DFT results

## Rh (Fm-3m), solute Mn on the (111) surface, unreconstructed, with the B step (close-packed, with a triangular microfacet), on the vicinal (332) surface with terraces 12.3 Å wide, one Mn per 8.0 Å of step, relative to Mn in place of a top-layer Rh atom in the terrace's middle
LDA on rescaled PBEsol geometries results
remark: not checked against measurements; a single point with large forces left, so relaxing it would change the energy
site energy E_site of an impurity substituting for a host Rh atom in the step-edge row: -0.18 eV
relative energy of the solute on a first-layer Rh lattice site at the base of the step: -0.05 eV
energy of the adatom site at the step, with the extra Rh atom at its bulk chemical potential: 0.22 eV
site energy as a terrace adatom (extra Rh atom referenced to the bulk): 1.06 eV

## cubic GaP (gallium phosphide) (F-43m, #216), Li in an interstitial site at the coherent twin boundary with (111) twin plane, a rotation twin, charge +1, relative to its lowest site in the bulk on the polar fault's lower-energy side
r²SCAN (VASP) results
remark: not checked against measurements; a relaxation didn't converge; uncertain by about 0.005 eV from the potential step across the fault
site energy at 0.0 Å from the fault center with 3 P and 3 Ga neighbors: 0.035 eV
site energy E_site for a position adjacent to 3 P and 3 Ga, offset 0.1 Å from the middle of the fault toward the cation-polar face: 0.007 eV
site energy E_site for a position adjacent to 4 Ga and 6 P, offset 2.8 Å from the middle of the fault toward the cation-polar face: 0.221 eV
relative defect energy ΔE at a site neighbouring 4 P, 2.8 Å from the fault mid-plane on the anion-face side: -0.012 eV
defect site energy at a distance of 3.5 Å from the central plane of the fault in the anion-face direction (coordination: 4 Ga, 6 P): 0.223 eV
site energy at 3.6 Å from the fault center toward the cation face, next to 4 P: -0.006 eV

## cubic Au (gold) (Fm-3m, #225), S_Au at the ISF on the (111) plane, relative to its site in the bulk
PBEsol on rescaled r²SCAN geometries (VASP) results
remark: not checked against measurements; a lower structure may be missing
relative energy of the site with local hexagonal stacking at a distance of 1.2 Å from the middle of the fault: -0.047 eV
segregation energy in a cubic-stacked layer 3.6 Å from the fault centre: -0.027 eV